Calculated properties

| Compound | Space group | Theory | Result |
|---|---|---|---|
| ZnCoTe2O6 | P21/c | r2SCAN | formation energy -1.17 eV atom⁻¹ |
| SrCaAl4Po8 | P422 | PBEsol | compression modulus 29 GPa |